compound; symmetry; case; functional; CBM depth below vacuum [eV]; experiment
CaBi2F8; -; (100) film, about 8 Å thick (on the ordered crystal's own axes), with H for the outermost F; DFT-HSE06; 2.50; -
antifluorite magnesium methanide; -; (110)-oriented surface, 7.7 Å thick layer; TASK; 2.72; -
MgCuAs; P6_3mc; (11-20)-oriented surface, 6.1 Å thick layer; mTASK; 3.28; -
SrAuSbTe3; P2_1/m; (010)-oriented surface, 6.6 Å thick layer; DFT-r2SCAN; 3.73; -
SnS2; R-3m; sheet, 3 layers; DFT (LDA); 5.52; SnS2 (P-3m1): electron affinity 4.2 eV
Sn2BiSbTe5; Cm; (010)-oriented surface, 9.3 Å thick layer; DFT-r2SCAN; 4.39; -
K2MgGeSe4; I-42m; (100)-oriented surface, 11.9 Å thick layer; DFT-HSE06; 3.24; -
pyrite-type sodium hyperoxide; -; (001)-oriented surface, 10.9 Å thick layer; rVV10; 3.41; -